Calculated properties

ωB97M-V//ωB97X-D3(BJ) run on gas-phase dissociation BCl(AsH3)⁻ (rearranged) → B(AsH3) + Cl⁻ (remark: not checked against measurements) finished: reaction energy for dissociation at 0 K = 4.62 eV
r²SCAN run on Si (Fd-3m), Pt on Si's site at the Frank partial of interstitial type, Burgers vector 1/3⟨111⟩, line along ⟨110⟩, fault plane (111), core structure: 5/7 ring, with every atom fourfold, one defect per 15.4 Å of line finished: shortest bond length of Pt at the dislocation core in the 0 charge state = 2.38 Å, Löwdin Q(Pt), core site, charge state 0 = 0.47 e, core-centre distance of the minimum-energy site, charge 0 = 0.5 Å, excess Voronoi volume, in the undecorated dislocation core, of the lowest-energy site for defect charge 0 = -2.9 %
r²SCAN run on 180° DW parallel to (11-20) in R3c LiTaO₃, Y wall, -2% biaxial strain perpendicular to the polar axis finished: DW width 2ξ from tanh fit = 2.8 Å
TASK run on As dangling bond (backed by one As, one Ga and one In) with added Cl near the interface of Al2O3 on As-terminated In0.5Ga0.5As(001), interface 1 (Al₂O₃ on the upper As-terminated In₀.₅Ga₀.₅As(001) face), 0.9 Å into the In₀.₅Ga₀.₅As (remark: one site in one model; a lower structure may be missing; the passivant doesn't stay bonded at the defect; the defect moves or rebonds away from this site; the same calculation in HSE06 missed its lab check) finished: E(-1/-2) − E_V, with E_V of In₀.₅Ga₀.₅As = 0.33 eV
HSE run on nitrogen substituting for oxygen in amorphous indium gallium zinc oxide (In:Ga:Zn = 4:1:1), site: O, original bonds: O–In 2.04 Å, O–In 2.09 Å, O–In 2.12 Å (remark: a learned potential made the glass; not checked against measurements, and a related check on crystals missed; a single hole may be bound too weakly; one site in one model) finished: effective U parameter (correlation energy) = 0.47 eV
HSE run on In-doped polar orthorhombic Hf₀.₅Zr₀.₅O₂ (Pca2₁) with In on 18.8% of cation sites and charge-compensating vacancies on 4.69% of O sites, zero stress, one Hf₁₃Zr₁₃In₆O₆₁ special quasirandom structure (SQS) (remark: not checked against measurements; the polar phase is strongly distorted; a more distorted form of the stress-free polar phase is lower) finished: ⟨ε_∞⟩ = 4.45
r²SCAN run on interstitial O at the metastable form of the coincidence interface of NiAl(110) with N-terminated wurtzite AlN(000-1), one solute per 0.93 nm² of interface, lattice-matched at 8:11 surface cells with a 12.4° twist, mismatch strain of 3.7% and -2.7% taken up by AlN (remark: not checked against measurements; an idealized interface, with no sites tried inside the AlN; the clean interface may be only metastable) finished: E_seg at the most stable site, relative to a bulk NiAl interstitial site (negative = bound) = -2.72 eV
PBE0-D3(BJ)//ωB97X-D3(BJ) run on gas-phase ion-pair formation e⁻ + RuCpCl(CO) → RuCp(CO)⁺ + Cl⁻ + e⁻ (remark: not checked against measurements) finished: thermochemical onset at 0 K = 7.01 eV
B2GP-PLYP-D3(BJ)//ωB97X-D3(BJ) run on gaseous SeF3, name: selenium trifluoride (remark: not checked against measurements) finished: ionization energy without geometry relaxation = 11.15 eV, adiabatic ionisation energy = 8.80 eV, VEA = 2.57 eV, E(neutral) − E(anion) at the anion's equilibrium geometry = 3.47 eV
HSE run on corundum (alumina), Oᵢ defect, charge +2, spin 1, about C1 symmetry, nucleus: O with 4 Al at 1.88 to 2.02 Å, 3.48 Å from the atom with the most spin (remark: a lower, rearranged state exists; the ground state is unsure) finished: PAW-sphere p spin population of the atom = 0.021 electrons
LAK on r2SCAN geometries run on InGaZnO4 (R3m) with Sb on 6.25% of the Zn sites (7.7×10²⁰ cm⁻³), crystal with Ga and Zn in separate layers, periodic array of neutral dopants, at the undoped r2SCAN lattice, site symmetry m, no spin-orbit coupling (remark: the same calculation in HSE06 missed its lab check) finished: calculated shift in bandgap energy from the undoped to the doped crystal (host-like band edges) = 0.428 eV
r²SCAN run on antipolar orthorhombic (Pbca) ZrO2 with Ti on 6.25% of the cation sites, clamped to the polar phase's (111) plane at +1% biaxial strain, in its own lowest orientation, one quasi-random Zr30Ti2O64 cell (remark: not checked against measurements) finished: ΔE vs. polar Pca21 film = 8.0 meV per formula unit